We ran GGA-PBE on Fe5 Ni2 Pt3 (P2/m) and found that its calculated band gap is 0.00 eV. When Cd3 Hg1 S2 Se2 (Pmm2) (+0.75% isotropic strain within the (100) plane) is calculated with B3LYP, the calculated band gap is 1.47 eV. When Cs1 Ge2 I6 Rb1 (Pm) is calculated with PBE0, the calculated band gap is 3.52 eV. We ran GGA-PBEsol on Mo2 Nb3 Ta1 (P-3m1) and found that its calculated band gap is 0.00 eV.